Calculated properties

At the DFT-LDA level, tetragonal Al$_6$MoNb (space group No. 123) (external pressure of 16 GPa) shows a density of states within about 0.2 eV of the Fermi level of 0.442 states/eV per atom.
According to rev-vdW-DF2, tetragonal Ga$_2$NiTa (space group No. 139) (at the lattice parameters of TaNiAl$_2$) has a density of states within about 0.2 eV of the Fermi level of 1.112 states/eV per atom, a mean Fermi velocity of 2.351 10⁵ m/s and a largest spin moment on one atom of 0.000 μB.
At the DFT (PBE) level, orthorhombic Ni$_2$PtFe (space group No. 25) (biaxially strained by -4.5% in the (001) plane) shows a density of states within about 0.2 eV of the Fermi level of 0.878 states/eV per atom, a spin polarisation near the Fermi level of -55.46 %, a largest spin moment on one atom of 2.963 μB, an energy relative to the unstrained cell of 50.37 meV/atom and a mean in-plane stress, positive in tension of -15.36 GPa.
According to DFT (PBEsol), RuAg (space group P-6m2) has a density of states within about 0.2 eV of the Fermi level of 1.430 states/eV per atom and a spin polarisation near the Fermi level of -1.21 %.
According to WC, cubic WNi$_2$Sb (space group No. 225) has a density of states within about 0.2 eV of the Fermi level of 1.323 states/eV per atom, a mean Fermi velocity of 2.482 10⁵ m/s and a largest spin moment on one atom of 0.002 μB.
At the DFT-LDA level, rhombohedral ordered W$_{0.8}$Mo$_{0.2}$ (space group No. 166) shows a density of states within about 0.2 eV of the Fermi level of 0.497 states/eV per atom.
At the DFT-LDA level, Li2PdIn (space group F-43m) shows a density of states within about 0.2 eV of the Fermi level of 0.371 states/eV per atom and a mean Fermi velocity of 8.787 10⁵ m/s.
According to DFT (PBE), IrPtCoAl3 (space group P4mm) has a density of states within about 0.2 eV of the Fermi level of 0.375 states/eV per atom.